## reaction Ru(hfac)2(CO)2* → Ru(hfac)2(CO)* + CO* on Ru(0001) precovered with 5.0 H per nm², 1.59 nm² cell, hfac: hexafluoroacetylacetonate
harmonic transition-state theory on rev-vdW-DF2 results
remark: this method missed its lab check on clean surfaces' barriers; the search may have missed a lower arrangement of the layer; any barrier to entering the layer is left out; may be too fast, as any rise to the separated fragments isn't counted
log10(s_r) at 300 °C, with s_r the reactive sticking coefficient without blocking by the layer: 0.0

## 2H-tungsten diselenide (P6₃/mmc), defect pair of a rhenium dopant on a tungsten site and interstitial hydrogen (Re_W–Hᵢ), 2H, lattice at experimental values, defect charge 0, symmetry C2v
RPBE results
mean separation of the defect's hydrogen atom from 2 neighbouring tungsten atoms: 1.833 Å

## beta-silicon carbide, defect pair of a boron dopant on a carbon site and interstitial hydrogen (B_C–Hᵢ), 3C polytype, charge +1, spin 1/2, about C2v symmetry, nucleus: Si with 3 C at 1.87 to 1.88 Å and 1 B at 2.01 Å, 2.01 Å from the atom with the most spin, mean of 2 alike
r2SCAN on HSE06 geometries results
remark: probably depends on the cell's size; the isotropic part lacks core polarization
²⁹Si isotropic hyperfine coupling constant: 5.35 MHz
²⁹Si anisotropic HFCC A_aniso (A∥ = A_iso + 2A_aniso): -8.02 MHz

## a bilayer of PtSSe (Se-Pt-S from the bottom) on ZrS2 in AbC AcB stacking, sites lettered from the bottom, anions in capitals, strained to a common lattice
optB86b-vdW results
remark: not checked against measurements; sensitive to the choice of valence shells
interlayer spacing d (between the facing atomic planes): 2.997 Å

## Zn_Hf near the a-HfO₂/a-In₃GaZn₂O₈ interface, 6-coordinated site (all O) in amorphous HfO₂, 1.7 Å away from interface 2
DFT-HSE06 results
remark: one site in one model
M_tot (spin) for charge state +1: 1 μB
length of the shortest bond formed by the Zn atom, with O, charge state +1: 1.919 Å
IAO charge of the Zn atom, charge state +1: 1.54 e
max. Hirshfeld spin per atom (O, q = +1): 0.68 μB

## amorphous multicomponent oxide with In, Ga and Zn cations in a mole ratio of 2:1:2, 14 Ga atoms, melt-quench model no. 6, without defects
LAK on r2SCAN geometries results
remark: such values missed their lab check; a learned potential made the glass
mean absolute ⁷¹Ga quadrupolar coupling constant C_Q over all sites: 18.5 MHz
site-averaged magnitude of the ⁷¹Ga NMR quadrupolar coupling C_Q (9 sites with 4 O in the first coordination shell): 16.5 MHz
site-averaged magnitude of the ⁷¹Ga NMR quadrupolar coupling C_Q (5 sites with 5 O in the first coordination shell): 22.0 MHz

## dimolybdenum carbide (Pbcn), tantalum diffusion via vacancies, Mo-site substitution plus Mo vacancy, a < c < b cell convention
DFT-r2SCAN results
Bader charge of Ta in the lowest-energy configuration: 1.35 e
Ta magnetic moment in the lowest-energy configuration: 0 μB
relaxation volume Ω_rel of the lowest-energy state: -2.4 Å³
minimum Ta-C distance in the ground state: 2.13 Å

## InGaZnO₄ (amorphous, quench rate = 3 K/ps), hydroxyl's O at interstitial H (charge +1)
r2SCAN with a full core hole results
remark: such values missed their lab check; a learned potential made the glass; some sites include a lasting rearrangement of the glass
⟨E_onset⟩ of O K-edge XAS over the 4 sites bound to 1 In and 1 Ga (σ = 0.25 Mb, 1 eV smearing, energy scale set by the measured ZnO peak): 533.42 eV
O K-edge onset for O bonded to 1 In + 1 Ga + 1 Zn (σ = 0.25 Mb, 1 eV broadening, calibrated to expt. ZnO peak, avg. of 3 sites): 533.54 eV
⟨E_onset⟩ of O K-edge XAS over the 3 sites bound to 1 In and 1 Zn (σ = 0.25 Mb, 1 eV smearing, energy scale set by the measured ZnO peak): 533.21 eV
⟨E_onset⟩ of O K-edge XAS over the 4 sites bound to 1 In and 2 Zn (σ = 0.25 Mb, 1 eV smearing, energy scale set by the measured ZnO peak): 533.76 eV
E_centroid (O K-edge XAS, 528–548 eV, 1 eV broadening, calibrated to expt. ZnO peak, avg. of 33 sites): 539.41 eV
spectral centre of mass of the O K-edge absorption (528 to 548 eV, 1 eV smearing, calibrated using the measured peak of ZnO, minimum among 33 sites): 538.93 eV

## HfCp(NMe2)3 adsorbed on bare In0.5Ga0.5As(110), adsorbed without dissociation, 0.51/nm²
r2SCAN+rVV10 results
remark: this method missed its lab check; the alloy is an ordered stand-in
adsorbate binding energy E_b (more negative = stronger binding): -1.44 eV

## fluorinated monoclinic HfO2(-111), with 18.3 F per nm², reaction Hf* + PMe3(g) → Hf(PMe3)* at a top Hf atom (originally bonded to 6 F; already out on the surface, 6.3 Å from its lattice site), in a rebuilt form of the surface, 1.31 nm² cell
ωB97M-V//r2SCAN+rVV10 results
remark: not checked against measurements; a state may be metastable; the surface has many rebuilt forms, and lower ones may exist; the surface is metastable, as it has a lower form
reaction energy of the ligand uptake step: -1.72 eV

## gaseous SbMe2(NHMe), name: dimethyl(methylamido)antimony
binary-encounter-Bethe (BEB) theory on G0W0 levels//ωB97X-D3(BJ) results
remark: not checked against measurements
electron energy E_max at peak ionization cross section: 67 eV

## magnesium cadmium telluride Mg₃CdTe₄ (P4̄3m), niobium dopant on a cadmium site (NbCd), ordered phase of the alloy
DD-RSH-CAM results
remark: a charge may not be stable
highest stable defect charge state: 2 e
lowest thermodynamically stable charge state: -1 e

## the aqueous cleavage of the Si-O bond of SiH2(GeH3)-OH (a cluster model of SiGe) by HF with H3O⁺, 3 further explicit waters, etchant at 1 mol/L, its parts already together, associative path
r2SCAN-D4/SMD//B3LYP-D4 results
remark: this method missed its lab check; the change with temperature is unreliable
lg(k/s⁻¹) per bond from Eyring theory at 80 °C and c(preassociated etchant) = 1 mol/L: 4.6

## oxygen vacancy near the a-HfO₂/a-SiO₂ interface (model 2), 5.3 Å into the amorphous SiO2 from interface 1, total charge 0, reaction: Si-Si + H2O → Si-OH + H-Si
DFT-r2SCAN results
remark: one path at one site in one model; not checked against measurements
energy barrier from the initial state to the transition state: 0.98 eV
reverse barrier: 2.81 eV
E_FS − E_IS: -1.83 eV

## cadmium telluride (F4̄3m), biaxial tension, ε_xx = ε_yy, σ_zz = 0, z ⊥ (111)
DFT-r2SCAN results
remark: past the first instability in r2SCAN
minimum phonon frequency over q-points commensurate with a small supercell at a biaxial strain of 16% (excluding acoustic modes at Γ, imaginary given as negative): -0.89 THz

## zinc-blende gallium arsenide, interstitial tantalum (Taᵢ), charge +1, spin 1, about C3v symmetry, nucleus: Ga with 4 As at 2.38 to 2.55 Å and 1 Ta at 2.69 Å, 2.69 Å from the atom with the most spin, mean of 3 alike
DD-PBE0 on HSE06 geometries results
remark: the isotropic part lacks core polarization
isotropic hyperfine parameter a(⁶⁹Ga): -14.0 MHz
⁶⁹Ga anisotropic hyperfine parameter b (A∥ = a + 2b): 3.87 MHz